TaNbI6Br2 in C2, no. 5, [010] axis strained uniaxially by -1.5%
functional: MN12-SX
calculated band gap: 0.89 eV

NiAg2Al3 in P3m1, no. 156
functional: r2SCAN
calculated band gap: 0.00 eV

Ca2Ni3Ga in R-3m
functional: r2SCAN
calculated band gap: 0.00 eV

aluminum nitride in P6_3/mmc, no. 194
functional: r2SCAN+rVV10
calculated band gap: 2.32 eV
experiment: AlN (hexagonal, P63mc): band gap 6.0 eV